DFT results

wurtzite ZnO containing 25 at.% calcium relative to total cations, stress-free, one quasi-random Zn36Ca12O48 cell; HSE06 (remark: not checked against measurements); piezoelectrically stiffened longitudinal sound velocity along the c axis 5.96 km s⁻¹
free pair of neutral vanadium and xenon atoms, lowest electronic state found, the interaction energy over the bare nuclei's repulsion; scalar-relativistic r2SCAN (remark: not checked against measurements; r2SCAN's free V atom has a configuration that isn't the lowest in CCSD(T)); screening function at an interatomic distance of 1.6 Å 0.00166; screening function at an interatomic distance of 1.8 Å 0.000878; screening function at an interatomic distance of 2 Å 0.000443; screening function at an interatomic distance of 2.2 Å 0.000210; screening function at an interatomic distance of 2.4 Å 9.1e-05; screening function at an interatomic distance of 2.6 Å 3.39e-05
ferroelectric orthorhombic HfO2, point defect B_Hf, with the pure elements as reservoirs; HSE06 (remark: a hybrid suits this metal reservoir poorly; not checked against measurements); midgap formation energy 5.40 eV; favoured charge state with the Fermi energy at the middle of the band gap -1 e; formation energy (charge +3, Fermi level at VBM) 4.40 eV; formation energy (charge +2, Fermi level at VBM) 5.11 eV; formation energy (charge +1, Fermi level at VBM) 5.87 eV; formation energy (charge -1, Fermi level at VBM) 8.44 eV
bare (0001) face of ruthenium, tricarbonyl(trimethylenemethane)ruthenium adsorbed on a full inhibitor layer of pivalic acid (bound by tBuCOOH → C5H9O2* + ½ H2; 3.8 per nm²), 1.57 nm² cell; transition-state theory on rev-vdW-DF2//r2SCAN+rVV10 (remark: not checked against measurements; with estimated vibrations); decadic logarithm of the molecular desorption rate constant in s⁻¹ at 150 °C 12.9
GaAs, V_As–N_As complex, charge +1, atom: As with 4 Ga at 2.45 to 2.51 Å, 3.9 Å from the defect; HSE06 ΔSCF on r2SCAN geometries (remark: such values missed their lab check; one k-point can split like atoms by about 0.3 eV); As 3d core-level binding energy shift from the defect-free crystal 0.41 eV
Al(N(CH3)2)2Cp adsorbed on Al-terminated Al3Ti(110); rev-vdW-DF2; longest carbon-carbon bond length in the adsorbate 1.45 angstrom
the third transition state in the aqueous cleavage of the Si-O bond of Si(OH)2-O in the ring Si(OH)2O(Si(OH)2O)2 (a cluster model of strained SiO2) by HF with H3O⁺, 3 further explicit waters, etchant at 1 mol/L, its parts already together, associative path; at this point: Si-O breaks; B3LYP-D4/C-PCM; Si-O bond distance (bond to the leaving group) 2.200 angstrom; unsigned wavenumber of the imaginary mode 107 cm-1
bare α-Al2O3(0001), surface Al atom (bonded to 3 O, and to O of the adsorbate; 0.5 Å above the adsorbate-free surface's top heavy atom) beside reacted acetylacetone (enol) (split into C5H7O2 (on Al) and H (on O)), coverage 0.73 per nm²; r2SCAN ΔSCF on r2SCAN+rVV10 geometries (remark: other products may be lower); Al 2p3/2 relative binding energy (substrate line set to zero) 0.49 eV; initial-state component of the Al 2p3/2 binding energy shift with respect to the substrate line 0.11 eV; relaxation contribution to the Al 2p3/2 chemical shift with respect to the substrate peak 0.38 eV
2H-MoSe2, point defect Ta_i; DD-RSH-CAM (remark: a lower state may be missing; a further charge may be stable; this method missed its lab check); lower end of the stable charge-state range -1 e
single hydrogen atom at an oxygen vacancy site in a-InGaZnO4, charge 0, with H bonded to Zn at 1.69 Å, Zn at 1.77 Å, and 2.63 Å from the nearest O; r2SCAN (remark: a learned potential made the glass); H Bader charge -0.42 e
SrHfO3 in the perovskite structure with 1 Ta and 1 N substituting for Hf and O, respectively, per 8 f.u., lowest arrangement found, stress-free, space group P1, pseudocubic axes a ≤ b ≤ c; LDA (remark: not checked against measurements); lattice parameter along the a axis 4.016 angstrom; cell parameter along the b axis 4.025 angstrom; c lattice parameter 4.053 angstrom; formula-unit volume 65.51 Å3; average inter-octahedral bond angle at the shared anions 156.4 °; maximum deviation from 90° of the angles between lattice vectors 0.3 °
intermediate local minimum on the potential energy surface of the gas-phase protolysis NbI5 + N2H4 → Nb(NH2NH)I4 + HI, singlet, whose only reacting bonds are the old H-N and the new Nb-N; ωB97X-D3(BJ); ΔS(298 K, 1 bar) relative to separated reactants -177.7 J/(mol K); I–H bond length (additional bond between the reactants) 2.39 angstrom; I-H MBO (additional reactant–reactant bond) 0.24; sum of Hirshfeld charges on the atoms of the first reactant -0.30 e
wurtzite AlN with Sc on an Al site and O on an N site, paired, at the 180° domain wall on (21-30), an IDB* with a kink every 2½ cells, whose step moves those kinks, charge +1, defect at (0.333, 0.667, 0) and (0.333, 0.667, 0.5) of the non-polar parent's cell, one defect per 82 Å² of wall; r2SCAN+rVV10 (remark: not checked against measurements; uncorrected for its images' field, which can attract the wall); defect binding energy at the domain wall, where positive values favour binding 0.146 eV; absolute value of the defect energy difference between the two domains 0.297 eV
reaction Ni(iPr-dad)2* → Ni(CH3CH(CH2)NCHCHNCH(CH3)CH3)(iPr-dad)* + H* on Ni-terminated δ-Ni2Si(100) (axes b < a < c), iPr-dad: 1,4-diisopropyl-1,4-diazabutadiene; harmonic transition-state theory on optB88-vdW//rev-vdW-DF2 (remark: the same calculation in rev-vdW-DF2 missed its lab check on barriers; the barrier may be too low, as DFT didn't follow the whole path); log10 k_f(200 °C) in s⁻¹ 2.7; log10 k_f(300 °C) in s⁻¹ 4.4; log10 k_f(400 °C) in s⁻¹ 5.7; log10 of the reverse reaction rate per site in s⁻¹ at unit coverages and 300 °C -2.2; reactive sticking coefficient at 300 °C (log10) 0.0
bare Mo(110), reaction NMe2* + H* → HNMe2 (ligand's removal by adsorbed hydrogen; following HNMe2 → NMe2* + H*), 1.12 nm² cell; transition-state theory on rev-vdW-DF2//r2SCAN+rVV10 (remark: not checked against measurements; the products lie above the transition state); common logarithm of the reaction rate constant over the barrier (s⁻¹) at T = 100 °C -8.6; common logarithm of the reaction rate constant over the barrier (s⁻¹) at T = 200 °C -3.9; common logarithm of the reaction rate constant over the barrier (s⁻¹) at T = 300 °C -0.9; common logarithm of the reaction rate constant over the barrier (s⁻¹) at T = 400 °C 1.3
single rhodium adatom on the silicon (100)-(2×1) surface with one chlorine atom bonded to every dimer atom; rev-vdW-DF2 (remark: the same calculation in r2SCAN+rVV10 missed its lab check on barriers; the adatom is metastable, as it's lower once it enters or rearranges the surface; it may sink or react before it hops; it lies within the top layers, so is no ordinary adatom); hopping barrier along the easiest diffusion direction 0.679 eV
a free-standing (001) film of 6 cation layers cut from monoclinic (P21/c) ZrO2, with 2 NH3 taken up on each face per 27 Å² cell; one-shot HSE06 on r2SCAN+rVV10 orbitals and geometries (remark: not checked against measurements; sensitive to the arrangement of H; the k-mesh can miss a band edge); mean ionization potential (IP) of the top and bottom surfaces 5.16 eV
CoAl(110) slab with one Ni atom substituted at the Co site 0.2 Å below its Al/Co-terminated surface; rev-vdW-DF2; vertical position of Ni above the clean surface's outermost atoms -0.19 angstrom; Ni displacement from the ideal lattice site 0.02 angstrom; shortest d(Ni–Al) 2.41 angstrom; shortest d(Ni–Co) 2.79 angstrom; net Bader charge of Ni -1.48 e; greatest distance moved by a host atom 0.03 angstrom
gas-phase dissociative electron attachment e⁻ + ZrCl2(OEt) → ZrCl(OEt)⁻ + Cl; r2SCAN-D4//ωB97X-D3(BJ) (remark: not checked against measurements); thermodynamic energy threshold E_thr at 0 K 4.53 eV
bare (110) face of tungsten, bis(ethylcyclopentadienyl)ruthenium adsorbed on a full inhibitor layer of (dimethylamino)trimethylsilane (bound by SiMe3(NMe2) → SiC5H14N* + ½ H2; 2.0 per nm²), 1.48 nm² cell; r2SCAN+rVV10; shortest distance from the molecule's C to an inhibitor's H 2.50 angstrom; Δz of the precursor's Ru from the undisturbed layer's top heavy atom, positive above it 2.6 angstrom; net Bader charge on the adsorbed molecule 0.00 e
amorphous SiO2 with 4.1 OH per nm², HfCl4 adsorbed on a full inhibitor layer of butylphosphonic acid (bound by BuPO3H2 + OH* → PC4H10O3* + H2O; 3.4 per nm²), less one molecule per cell,, 1.45 nm² cell; transition-state theory on HSE06-D3(BJ)//r2SCAN+rVV10 (remark: not checked against measurements; one patch of a glass that a learned potential made; the slab has a lower form; with estimated vibrations); Arrhenius activation energy for molecular desorption (250 °C) 2.41 eV; decadic logarithm of the molecular desorption rate constant in s⁻¹ at 150 °C -10.7; decadic logarithm of the molecular desorption rate constant in s⁻¹ at 250 °C -5.2; decadic logarithm of the molecular desorption rate constant in s⁻¹ at 350 °C -1.5
amorphous In-Ga-Zn oxide (In:Ga:Zn = 1:1:4), Ga atom (bonded to 4 O; 3.14 Å from the defect) at an O vacancy holding two H (charge +2; as one H on metal and a hydroxyl; the missing O was bonded to 1 In and 3 Zn; nearest metals Zn at 1.9 Å, Zn at 2.0 Å, Zn at 2.4 Å, In at 2.6 Å and Ga at 3.1 Å); HSE06 on r2SCAN geometries (remark: such values missed their lab check; a learned potential made the glass); C_Q(⁷¹Ga) 10.7 MHz
bond cleavage step SiI3N(C(CH3)(NCH3))(CH3)* → SiI2N(C(CH3)(NCH3))(CH3)* + I* on the Si termination of IrSi(011) in the b < a < c setting; harmonic transition-state theory on r2SCAN+rVV10//rev-vdW-DF2 (remark: the same calculation in rev-vdW-DF2 missed its lab check on barriers; a lower, chelated state may have been missed); log10 k_f(200 °C) in s⁻¹ 11.8; log10 k_f(300 °C) in s⁻¹ 11.9; log10 k_f(400 °C) in s⁻¹ 12.0
a-GaZnO (Ga:Zn = 1:5), Zn atom (neighbours O at 1.87, 1.94, 2.00 and 2.07 Å; nearest metal Zn at 3.02 Å; 2.45 Å from the defect) at interstitial H (charge +1; as a hydroxyl; nearest metals Zn at 2.3 Å, Zn at 2.4 Å, Zn at 2.5 Å, Zn at 2.7 Å and Zn at 3.0 Å); HSE06 on r2SCAN geometries (remark: such values missed their lab check; a learned potential made the glass); ⁶⁷Zn quadrupole coupling C_Q (eQV_zz/h) -22.5 MHz; quadrupolar asymmetry parameter η_Q 0.78